PET-MAD-S 1.6 (machine-learned potential) run on Au2AsSe (#166) finished: shear modulus (Hill average) = 18.63 GPa, Young's modulus (Hill average) = 52.51 GPa, elastic constant C11 = 119.7 GPa, elastic constant C12 = 72.65 GPa, elastic constant C13 = 93.91 GPa, elastic constant C33 = 111.6 GPa
MACE-MPA-0 (machine-learned potential) run on MgVF6 (#225) finished: shear modulus (Hill average) = 40.76 GPa, Young's modulus (Hill average) = 103.7 GPa, elastic constant C11 = 176.0 GPa, elastic constant C12 = 25.67 GPa, elastic constant C44 = 26.37 GPa, Poisson's ratio (Hill average) = 0.272